Computed values

According to HSE06 hybrid DFT, MnN2Se2 in C2/m, No. 12 (spins parallel) has a magnetic moment per atom of 0.63 μB/atom.

At the r2SCAN meta-GGA level, Na2BaMnP2O8 in P-3m1 shows a magnetic moment per atom of 0.36 μB/atom.

According to TASK, Ti2VSe6 in C2/m has a magnetic moment per atom of 0.15 μB/atom.

At the HLE17 level, NaFe2BiO6 in R3, No. 146 (spins ferromagnetic) shows a magnetic moment per atom of 0.80 μB/atom.

At the DFT (PBEsol) level, Ni7Al in Fm-3m, No. 225 shows a magnetic moment per atom of 0.33 μB/atom.

According to N12, YCrPd6 in P4/mmm (remark: not the ground state) has a magnetic moment per atom of 0.35 μB/atom.

At the DFT-LDA level, C12H12F4CuN2 in P-1, No. 2 (remark: doubtful: the run may have ended in a false, metastable or unconverged electronic or spin state) shows a magnetic moment per atom of 0.00 μB/atom.

At the PBEsol+SOC level, CrPt9Cu2 in P4/mmm shows a magnetic moment per atom of 0.21 μB/atom.

According to r2SCAN meta-GGA, MnFe5Ni2 in P4_2/mmc, No. 131 has a magnetic moment per atom of 2.42 μB/atom.

According to HSE06 hybrid DFT, a freestanding sheet of chromium disulfide (CrS2) (remark: not the ground state) has a magnetic moment per atom of 0.75 μB/atom.

At the DFT (PBEsol) level, FeRh4CuGa2 in P4/mmm, No. 123 shows a magnetic moment per atom of 0.57 μB/atom.

At the HISS level, FeCo2Ni in I-4m2, No. 119 (-0.8% biaxial strain in the (001) plane) (remark: doubtful: the run may have ended in a false, metastable or unconverged electronic or spin state) shows a magnetic moment per atom of 1.77 μB/atom.

According to r2SCAN+rVV10, B2 TiAu (at 5 GPa) has a magnetic moment per atom of 0.56 μB/atom.

At the mBEEF level, VMo3Se6Te2 in P3m1, No. 156 shows a magnetic moment per atom of 0.08 μB/atom.

At the DFT (PBEsol) level, ZrCo5 in Cmmm shows a magnetic moment per atom of 0.90 μB/atom.

According to DFT (PBEsol), CaMn2P2 in I4/mmm, No. 139 (-0.5% biaxial strain in the (001) plane) has a magnetic moment per atom of 0.43 μB/atom.